Calculated properties

When MgTl2SnS4 (I-42m) is calculated with DFT (PBEsol), the bulk modulus B is 32 GPa.
When KPN2 (Fd-3m) is calculated with GAM, the bulk modulus B is 179 GPa.
When MgIn2GeN4 (I-42m) is calculated with PET-MAD-S 1.6+D3(BJ) (machine-learned potential), the bulk modulus B is 148 GPa.
We ran rev-vdW-DF2 on BaAu2Te2 (P-3m1) and found that its bulk modulus B is 41 GPa.